Simulation summary

Crystal & Space group & System & Method & Result \\
\hline
CsBa2Cr2F11 & I4/mmm & (101) surface, ending in half a plane of Cs over 2 F & r²SCAN+U & occupied surface-state energy referenced to the valence band top 0.20 eV; scalar surface stress ½ Tr f (positive if tensile) -0.1 N/m \\
tungstenite (tungsten(IV) sulfide) & P6_3/mmc, no. 194 & nitrogen substituting for sulfur, in the growth that favours it most & r²SCAN+rVV10 with HSE06 band edges & defect formation energy at the valence band maximum (q = 0) 1.44 eV; defect formation energy at the valence band maximum (q = -1) 1.73 eV \\